## orthorhombic Ca2IrSi3 in Fmmm
r²SCAN results
field gradient Vzz (Ir): 37.5 ×10²¹ V/m²
field gradient's asymmetry (Ir): 0.01
quadrupole coupling size (Ir): 740 MHz
highest NQR line (Ir): 370 MHz

## monoclinic Ge2SiO6 in C2/c, aluminum replacing germanium, in the growth environment that most promotes this defect
r2SCAN with HSE06 band edges results
remark: further charges may be stable
formation energy with Fermi level in mid gap: 1.00 eV

## I-42d ZnSnAs2 (100)/F-43m GaSb (100), lattice match 2
r2SCAN+rVV10 results
remark: not checked against measurements
valence offset (film less substrate): -0.33 eV
conduction offset (film less substrate): -0.35 eV

## rhombohedral MnTi(SO4)3 in R3c, calculated at 300 K
r2SCAN+U results
lattice thermal conductivity within one 100 nm grain (a): 1.4 W/(m K)
lattice thermal conductivity within one 100 nm grain (b): 1.4 W/(m K)
lattice thermal conductivity within one 100 nm grain (c): 2.4 W/(m K)

## KAuSe2 in P4/mbm
HSE06 with spin–orbit coupling results
undoped Seebeck coefficient (900 K): -451 μV/K

## hexagonal ZnO in P63mc
r2SCAN with spin–orbit coupling results
remark: The undoped crystal's own electrons and holes change the coefficient by 10 μV/K or more up to 10¹⁸ per cm³ at 900 K, and the second set's often at heavier doping and lower temperature too. Those values hang on the gap, and on giving electrons and holes the same relaxation time. r2SCAN usually makes a gap too narrow. HSE06 gives these bands a gap of 2.45 eV
undoped Seebeck coefficient (600 K): -797 μV/K

## NaCl-type NpN
r²SCAN results
nearest neighbours (Np–N): 2.49 Å

## tetragonal Ni(VO)2(PO4)2·4H2O in I4/m, calculated at 300 K
r2SCAN+U results
lattice thermal conductivity (a): 6.4 W/(m K)
lattice thermal conductivity (b): 6.4 W/(m K)

## rhombohedral Na5AuSb2 in R-3m, 197Au Mössbauer spectrum
r2SCAN+rVV10 results
quadrupole splitting (Au): -5.55 mm/s
field gradient Vzz (Au): -52.4 ×10²¹ V/m²
field gradient's asymmetry (Au): 0.00

## orthorhombic HoMoB4 in Pbam, boron vacancy, 4h site at (0.21, 0.81, 0.5)
DD-RSH-CAM results
remark: 4f levels left out
transition level above valence band (+1/0): 0.13 eV
transition level below conduction band (+1/0): 0.24 eV

## ZrCrAs2 in P-3m1
r2SCAN with spin–orbit coupling results
orbital moments (spins along c, Cr): -0.012 μB
orbital moments (spins along a, Cr): -0.007 μB

## tetragonal TiNbO4 in I-4m2
r2SCAN+U results
magnetisation: 0.13 T
spin polarisation at Fermi level: 69 %

## PdAu6Zn8 in R-3, 197Au Mössbauer spectrum
r²SCAN results
quadrupole splitting (Au): 1.27 mm/s
field gradient Vzz (Au): 10.7 ×10²¹ V/m²
field gradient's asymmetry (Au): 0.86

## LaSnO in P4/nmm
r²SCAN results
daylight through a 10 nm film: 36 %

## Ba3SbBO3 in P63/mmc, neutral B vacancy, B-rich
r2SCAN+rVV10 results
remark: ends as another defect, in which one Sb atom has left its own site and ends 1.3 Å from the empty one
change of net moment: 1 μB

## epsilon-Fe2N in P-31m
r2SCAN with spin–orbit coupling results
orbital moments (spins along [1 1 −0.12], Fe): 0.052 μB
orbital moments (spins along [0.09 0.09 1], Fe): 0.045 μB